First-principles data

## ZrTi4V2N7 (space group R3m), +2% biaxial strain in the (0001) plane
DFT-LDA results
electronic DOS in a window of about ±0.4 eV centered on the Fermi energy: 0.577 states/eV per atom

## trigonal ordered In1.5Al1.5N2P (space group P3m1), at 9 GPa
DFT-LDA results
electronic DOS in a window of about ±0.4 eV centered on the Fermi energy: 0.098 states/eV per atom

## monoclinic TiTaSi2 (space group Pm), at 2.5 GPa
r²SCAN+SOC results
electronic DOS in a window of about ±0.4 eV centered on the Fermi energy: 0.482 states/eV per atom

## La4PdNiO8 (space group C2/m)
GGA-PBE results
remark: not the ground state
electronic DOS in a window of about ±0.4 eV centered on the Fermi energy: 0.156 states/eV per atom
spin polarisation of the electronic states near the Fermi level: -10.73 %
maximum local spin moment: 1.240 μB